We ran r²SCAN on hexagonal TaFeB (P6̄2m) and found that its bulk modulus B_0 is 263 GPa.
When tetrataenite (FeNi) is calculated with r²SCAN, the bulk modulus B_0 is 196 GPa.
When cubic Cr₃Ga (Fm3̄m) is calculated with r²SCAN, the bulk modulus B_0 is 111 GPa.
When tetragonal W₂AlB₂ (P4/mbm) is calculated with r2SCAN+rVV10, the bulk modulus B_0 is 308 GPa.
When tetragonal Zn₂In₃Sn (P4̄m2) is calculated with r²SCAN, the bulk modulus B_0 is 51 GPa.
We ran r2SCAN+rVV10 on monoclinic LiGaSiAs₂Te (Cc) and found that its bulk modulus B_0 is 49 GPa.
We ran r²SCAN on VMoN2 (P-6m2) and found that its bulk modulus B_0 is 362 GPa.
We ran r²SCAN on cubic CsMgF₃ (Pm3̄m) and found that its bulk modulus B_0 is 73 GPa.
When monoclinic Cs₂Cd₃SnSe₆ (C2/c) is calculated with r2SCAN+rVV10, the bulk modulus B_0 is 27 GPa.
When monoclinic CsYNi₄Hf₄Te₁₀ (Cm) is calculated with r²SCAN, the bulk modulus B_0 is 17 GPa.
We ran r²SCAN on orthorhombic Cd₂TeO₅ (Cmcm) and found that its bulk modulus B_0 is 131 GPa.
When orthorhombic CsAsO₃ (Pna2₁) is calculated with r²SCAN, the bulk modulus B_0 is 21 GPa.